Formula & Symmetry & Case & Method & Remark & Result \\
\hline
alpha-gallium nitride & - & complex formed by Ca at the Ga position and a native Ga interstitial, charge 0, atom: Ca with 4 N at 2.21 to 2.26 Å, part of the defect & r2SCAN ΔSCF & such values missed their lab check, which had only other elements & Ca 2p BE shift referenced to the calcium-on-gallium defect with charge -1 0.71 eV; Ca 2p BE shift due to initial-state effects, relative to the Ca-on-Ga defect at q = -1 0.75 eV; Ca 2p XPS shift due to final-state effects (referenced to calcium substituting for gallium in the -1 charge state) -0.04 eV \\
Ge & Fd-3m & ordered alloy with Ga on 1 of 16 Ge sites, neutral Ge15Ga cell of symmetry R3m & RPBE & - & average lattice constant a (per host unit cell) 5.814 Å \\
zinc blende gallium phosphide & - & diffusion of P-site S via P vacancies, path: the lowest for long-range travel, charge -2 & r2SCAN & a rival form or path lies close; it may have changed its form; not checked against measurements & minimum hopping barrier among orientations at ε$_{biaxial}$ = -2% in the (001) plane 2.985 eV \\
beta-silicon carbide & - & complex formed by B at the Si position and O at the C position, 3C polytype, charge +1, C3v symmetry, local vibrational mode: the only one, mostly of atoms other than the defect's B and O, 2-fold degenerate, in a phonon gap & PBEsol at r2SCAN's lattice & its lab check passed, but had no case like this & harmonic wavenumber 692 cm-1 \\
bare (110)-oriented copper surface & - & ordered monolayer of the phosphonic acid C18H39O3P (R-PO(OH)2 → RPO3H* + ½ H2, R = octadecyl), molecules packed at 3.72 per nm², 1 to a cell & rev-vdW-DF2 & not checked against measurements; a thicker slab binds a little more weakly & SAM formation energy per molecule vs the unfunctionalized surface and gas-phase precursor (negative if exothermic) -3.30 eV; area-normalised energy of reaction between the uncoated substrate and the vapour (negative when exothermic) -12.3 eV/nm² \\
AlI$_{3}$/Cl-covered γ-TiAl(110) (Al-terminated, 8.8 Cl/nm²) & - & 1.37 nm² of surface per periodic cell & rev-vdW-DF2 & the surface itself rearranges; the layer rearranges into a higher form than its reference, and a lower one may exist; the layer has a lower arrangement that the search missed; the search may have missed a lower arrangement of the layer; may include a further rebuilding of the surface; the layer is metastable & nearest surface Al distance from adsorbate I 2.73 Å; d$_{max}$(Al-I) within the adsorbate 2.69 Å \\
gas-phase ion-pair formation e⁻ + Zr(OMe)4(SMe2) → Zr(OMe)4⁻ + Me2S⁺ + e⁻ & - & - & r2SCAN-D4//ωB97X-D3(BJ) & not checked against measurements & thermochemical threshold at 0 K 9.14 eV \\
beta-silicon nitride & - & complex formed by C at the Si position and C at the Si position, total magnetization (μB): 1 for q = +1, 0 for q = 0, metastable minimum for q = +1 & HSE06 & the pair isn't bound at some charges; such values missed their lab check & emission FWHM at 0 K for electron capture in charge state +1 0.64 eV \\
As at the Σ9 (114)[1-10] symmetric tilt grain boundary in bcc Mo & - & one solute atom per 0.84 nm² & RPBE & only its sign in r2SCAN was checked against measurements & change in Griffith work of interfacial separation per solute atom (Rice-Wang, negative if embrittling), solute at the energetically preferred site on either fracture surface -1.64 eV \\
RuTi & Pm-3m & Be at the Ti position & optB86b-vdW on r2SCAN geometries & not checked against measurements; may not be converged with the cell's size & heat of solution of beryllium (references: bulk Be and bulk Ti) 0.85 eV \\
tetragonal P42/nmc Hf$_{0.25}$Zr$_{0.75}$O$_{2}$ with Sc substituting 12.5% of the cation sites and charge-compensating vacancies on 3.12% of the O sites & - & cell and ions relaxed to zero stress, single Zr$_{21}$Hf$_{7}$Sc$_{4}$O$_{62}$ SQS cell & HSE06 & not checked against measurements & computed VBM–CBM gap (counting any defect levels) 5.72 eV \\
YAl & Cmcm & random distribution of Al on the Y sublattice, 6.2 defects per 100 lattice sites, i.e. 12% of the Y sublattice & r2SCAN on PBEsol geometries & even the perfect host changes shape in PBEsol, so it may not keep this structure; the lattice partly rebuilt itself on relaxing; a cell changed shape, which a film might not allow & approximate Y share of the projected DOS at the Fermi level 90 %; approximate Al share of the projected DOS at the Fermi level 10 % \\
ordered AlSb$_{0.75}$As$_{0.25}$ & P-43m & Br at the As position, ordered phase of the alloy & r2SCAN+rVV10 with HSE06 band edges & spin-orbit coupling matters here, and is left out & E(2+/+) - E$_{VBM}$ 1.08 eV; E$_{CBM}$ - E(2+/+) 0.35 eV \\
amorphous InGaZnO_x (In/Ga/Zn molar ratio 3/1/1) & - & Ga atom (bonded to 5 O at 1.83 to 2.06 Å), non-defective cell, melt-quench realization 5 & HSE06 on r2SCAN geometries & such values missed their lab check; a learned potential made the glass & ⁷¹Ga quadrupolar coupling constant C_Q 21.7 MHz \\
antiferrodistortive strontium titanate & - & Cr at the Ti position, charge -1, spin 3/2, about C1 symmetry, nucleus: O with 1 Ti at 1.87 Å, 1 Cr at 1.98 Å and 3 Sr at 2.67 to 2.76 Å, 1.98 Å from the atom with the most spin, mean of 3 alike & HSE06 & some of the distortion may be the host's own; its structure isn't quite that of the measured centre & N$_{p}$↑ − N$_{p}$↓ in the atom's PAW sphere -0.003 electrons \\
monoclinic hafnium oxide & P2$_{1}$/c & Cr at the Hf position, q = -1, S = 3/2, n$_{def}$ = 1×10²⁰ cm⁻³, without phonon–carrier scattering, orientational average & PBEsol (partly with r2SCAN force constants) + T-matrix and Boltzmann transport & the same calculation in r2SCAN missed its lab check on dopants that give free carriers; leaves out scattering by the defect's spin or reorientation; the host's anharmonic force constants fit less well than usual & lattice thermal conductivity at 300 K with defect scattering from the mass difference only 12.4 W/m-K \\